Computed values

| Crystal | Space group | Functional | Result | measured |
|---|---|---|---|---|
| KBaAgGeTe4 | I222, No. 23 | r2SCAN+rVV10 | density 5.61 g/cm³; cohesive energy 3.37 eV/atom | - |
| Cu2ZnSiSe2S2 | C2, No. 5 | r2SCAN meta-GGA | density 4.73 g/cm³; energy above competing phases 10 meV/atom; cohesive energy 3.69 eV/atom | - |
| CsCo20As6 | Cmmm, No. 65 | r2SCAN meta-GGA | density 8.12 g/cm³; energy above competing phases 88 meV/atom; cohesive energy 4.21 eV/atom; states at Fermi level 0.55 per eV per atom | - |
| W7O16 | Imm2, No. 44 | r2SCAN+U | density 9.25 g/cm³; energy above competing phases 59 meV/atom; states at Fermi level 0.03 per eV per atom | - |
| WN2 | Pa-3, No. 205 | r2SCAN meta-GGA | density 11.40 g/cm³; energy above competing phases 705 meV/atom; cohesive energy 5.61 eV/atom; states at Fermi level 0.32 per eV per atom | WN2 (phase not stated): density 7.7 g/cm³ (298 K) |
| Ba2BeO3 | C2/m, No. 12 | r2SCAN meta-GGA | density 5.34 g/cm³; energy above competing phases 92 meV/atom; cohesive energy 5.52 eV/atom | - |
| Y3TiO6 | Ia-3 | r2SCAN+U | density 4.90 g/cm³; energy above competing phases 53 meV/atom | - |
| VW | Cmmm, No. 65 | r2SCAN meta-GGA | density 13.46 g/cm³; energy above competing phases 0 meV/atom; cohesive energy 6.40 eV/atom; states at Fermi level 0.81 per eV per atom | - |
| CrWO4 | P21/c | r2SCAN+U | density 7.77 g/cm³; energy above competing phases -30 meV/atom | - |
| K2TaNbTe4 | P-6m2, No. 187 | r2SCAN+rVV10 | density 6.47 g/cm³; energy above competing phases 70 meV/atom; cohesive energy 4.10 eV/atom | - |
| TiMnAl | P4122 | r2SCAN meta-GGA | density 4.70 g/cm³; energy above competing phases 36 meV/atom; cohesive energy 4.16 eV/atom; states at Fermi level 0.68 per eV per atom | - |
| Co3Ga2B3 | Cmcm, No. 63 | r2SCAN meta-GGA | density 7.15 g/cm³; energy above competing phases 69 meV/atom; cohesive energy 4.96 eV/atom; states at Fermi level 0.27 per eV per atom | - |
| Li3Cd2SbO6 | C2/m, No. 12 | r2SCAN meta-GGA | density 5.90 g/cm³; cohesive energy 3.95 eV/atom | - |
| Si2OSe3 | P-4n2, No. 118 | r2SCAN meta-GGA | density 3.41 g/cm³; energy above competing phases 75 meV/atom; cohesive energy 4.37 eV/atom | - |
| TaNiPd | P4/nmm, No. 129 | OFR2 | density 13.46 g/cm³; states at Fermi level 0.41 per eV per atom | - |
| AcPaHf2N4 | R-3m | r2SCAN meta-GGA | density 12.78 g/cm³; energy above competing phases 76 meV/atom; cohesive energy 6.91 eV/atom; states at Fermi level 0.46 per eV per atom | - |